{"formula": "Rb2PdC2", "sg": "P-3m1", "xc": "r²SCAN shifted to the HSE06 gap", "n⊥c (λ = 589 nm)": 2.06, "refractive index along the c axis at 589 nm": 3.28}
{"formula": "Cs2PuO5", "sg": "P4/mmm", "xc": "r²SCAN shifted to the HSE06 gap+SOC", "n⊥c (λ = 589 nm)": 2.00, "refractive index along the c axis at 589 nm": 2.32}
{"formula": "Rb3Nd2BiSe6", "sg": "C2/m", "xc": "r²SCAN+rVV10 shifted to the HSE06 gap", "refractive index at 589 nm normal to the ab plane": 2.49, "nb(589 nm)": 2.73, "refractive index n along [100] at λ = 589 nm": 2.73}
{"formula": "RbTbTe2", "sg": "R-3m", "xc": "r²SCAN+rVV10 shifted to the HSE06 gap", "n⊥c (λ = 589 nm)": 2.84, "refractive index along the c axis at 589 nm": 2.56}
{"formula": "SrAgSbSe3", "sg": "P21/m", "xc": "r²SCAN+rVV10 shifted to the HSE06 gap", "refractive index n along [100] at λ = 589 nm": 3.72, "refractive index at 589 nm normal to the ab plane": 3.83, "nb(589 nm)": 4.25}
{"formula": "Ni5V2O8(OH)4", "sg": "C2/m", "xc": "r²SCAN+U shifted to the HSE06 gap", "nb(589 nm)": 2.11, "real part of the refractive index at 589 nm with the electric field 10° off the a axis": 2.11, "refractive index at 589 nm nearly normal to the ab plane": 2.13}
{"formula": "cadmium hexacyanoruthenate(II)", "sg": "P-31m", "xc": "r²SCAN shifted to the HSE06 gap", "n⊥c (λ = 589 nm)": 1.94, "refractive index along the c axis at 589 nm": 2.09}
{"formula": "Ag2CuPdBr6", "sg": "P1", "xc": "r²SCAN+rVV10 shifted to the HSE06 gap", "refractive index for 589 nm light polarised at an angle of 23° to the b-axis": 2.01, "589 nm refractive index for polarization 41° off the c-axis": 2.65, "589 nm refractive index for polarization 49° off the c-axis": 3.69}
{"formula": "AgPdF6", "sg": "P-1", "xc": "r²SCAN shifted to the HSE06 gap", "real part of the refractive index at 589 nm with the electric field 46° off the a axis": 2.18, "refractive index for 589 nm light polarised at an angle of 19° to the b-axis": 2.22, "refractive index at 589 nm nearly normal to the ab plane": 2.33}
{"formula": "CaHfF6", "sg": "Cmme", "xc": "r²SCAN shifted to the HSE06 gap", "refractive index n along [100] at λ = 589 nm": 1.52, "nb(589 nm)": 1.54, "refractive index along the c axis at 589 nm": 1.54}
{"formula": "C6H5Br3Se", "sg": "C2/c", "xc": "r²SCAN+rVV10 shifted to the HSE06 gap", "nb(589 nm)": 2.10, "principal refractive index at 589 nm (axis close to the bc-plane normal)": 3.07, "589 nm refractive index for polarization 3° off the c-axis": 3.29}
{"formula": "β-zinc molybdate", "xc": "r²SCAN shifted to the HSE06 gap", "nb(589 nm)": 2.33, "refractive index along the c axis at 589 nm": 2.55, "refractive index n along [100] at λ = 589 nm": 2.56}
{"formula": "RbUOBr4", "sg": "C2/m", "xc": "r²SCAN+rVV10 shifted to the HSE06 gap", "nb(589 nm)": 1.85, "principal refractive index at 589 nm (axis close to the bc-plane normal)": 1.97, "589 nm refractive index for polarization 9° off the c-axis": 2.01}
{"formula": "HoPSe4", "sg": "P-1", "xc": "r²SCAN+rVV10 shifted to the HSE06 gap", "589 nm refractive index for polarization 21° off the c-axis": 2.63, "refractive index for 589 nm light polarised at an angle of 16° to the b-axis": 2.77, "principal refractive index at 589 nm (axis close to the bc-plane normal)": 2.90}
{"formula": "La2CrO5", "sg": "Pnma", "xc": "r²SCAN+U shifted to the HSE06 gap", "refractive index n along [100] at λ = 589 nm": 2.05, "nb(589 nm)": 2.10, "refractive index along the c axis at 589 nm": 2.10}
{"formula": "Sr2VO4", "sg": "P21/c", "xc": "r²SCAN+U shifted to the HSE06 gap", "589 nm refractive index for polarization 5° off the c-axis": 1.88, "nb(589 nm)": 1.93, "principal refractive index at 589 nm (axis close to the bc-plane normal)": 1.94}
{"formula": "BaSeCl", "sg": "Immm", "xc": "r²SCAN+rVV10 shifted to the HSE06 gap", "refractive index n along [100] at λ = 589 nm": 1.97, "nb(589 nm)": 2.20, "refractive index along the c axis at 589 nm": 1.95}
{"formula": "ordered Cs0.5Na0.5Br", "sg": "P4/nmm", "xc": "r²SCAN+rVV10 shifted to the HSE06 gap", "n⊥c (λ = 589 nm)": 1.66, "refractive index along the c axis at 589 nm": 1.67}
{"formula": "Gd4VO4Se4", "sg": "C2/m", "xc": "r²SCAN shifted to the HSE06 gap", "refractive index at 589 nm nearly normal to the ab plane": 2.55, "real part of the refractive index at 589 nm with the electric field 6° off the a axis": 2.80, "nb(589 nm)": 3.10}
{"formula": "C20H39N5O7", "sg": "P1", "xc": "r²SCAN+rVV10 shifted to the HSE06 gap", "589 nm refractive index for polarization 28° off the c-axis": 1.58, "real part of the refractive index at 589 nm with the electric field 40° off the a axis": 1.61, "refractive index for 589 nm light polarised at an angle of 33° to the b-axis": 1.67}
{"formula": "CaMg5As4", "sg": "P-3m1", "xc": "r²SCAN shifted to the HSE06 gap", "n⊥c (λ = 589 nm)": 3.25, "refractive index along the c axis at 589 nm": 3.49}
{"formula": "Ca3Al2N4", "sg": "Pnnm", "xc": "r²SCAN shifted to the HSE06 gap", "refractive index n along [100] at λ = 589 nm": 2.34, "nb(589 nm)": 2.26, "refractive index along the c axis at 589 nm": 2.24}
{"formula": "ordered Rb1.5K0.5TeO3", "sg": "P-3m1", "xc": "r²SCAN shifted to the HSE06 gap", "n⊥c (λ = 589 nm)": 1.77, "refractive index along the c axis at 589 nm": 1.67}
{"formula": "BaSrCeCrO6", "sg": "P1", "xc": "r²SCAN+U shifted to the HSE06 gap", "589 nm refractive index for polarization 54° off the c-axis": 2.23, "real part of the refractive index at 589 nm with the electric field 28° off the a axis": 2.33, "refractive index for 589 nm light polarised at an angle of 30° to the b-axis": 2.35}
{"formula": "CsMgH3", "sg": "Pmmn", "xc": "r²SCAN shifted to the HSE06 gap", "refractive index n along [100] at λ = 589 nm": 1.82, "nb(589 nm)": 1.84, "refractive index along the c axis at 589 nm": 1.82}
{"formula": "BaInNbO5", "sg": "C2/c", "xc": "r²SCAN shifted to the HSE06 gap", "real part of the refractive index at 589 nm with the electric field 8° off the a axis": 2.07, "nb(589 nm)": 2.07, "refractive index at 589 nm nearly normal to the ab plane": 2.11}
{"formula": "iron(III) tantalate", "sg": "Cmm2", "xc": "r²SCAN+U shifted to the HSE06 gap", "refractive index n along [100] at λ = 589 nm": 2.36, "nb(589 nm)": 2.26, "refractive index along the c axis at 589 nm": 2.40}
{"formula": "K2AgSrCl5", "sg": "Cmc21", "xc": "r²SCAN+rVV10 shifted to the HSE06 gap", "refractive index n along [100] at λ = 589 nm": 1.71, "nb(589 nm)": 1.70, "refractive index along the c axis at 589 nm": 1.70}
{"formula": "AtI", "sg": "Cmcm", "xc": "r²SCAN shifted to the HSE06 gap+SOC", "refractive index n along [100] at λ = 589 nm": 2.21, "nb(589 nm)": 4.80, "refractive index along the c axis at 589 nm": 6.64}
{"formula": "Cs2RbNpO5", "sg": "Immm", "xc": "r²SCAN shifted to the HSE06 gap+SOC", "refractive index n along [100] at λ = 589 nm": 1.93, "nb(589 nm)": 1.90, "refractive index along the c axis at 589 nm": 1.93}
{"formula": "Np3CmO8", "sg": "R-3m", "xc": "r²SCAN shifted to the HSE06 gap", "n⊥c (λ = 589 nm)": 1.45, "refractive index along the c axis at 589 nm": 2.59}
{"formula": "BaLuCuFeO5", "sg": "P4mm", "xc": "r²SCAN+U shifted to the HSE06 gap", "n⊥c (λ = 589 nm)": 2.42, "refractive index along the c axis at 589 nm": 2.07}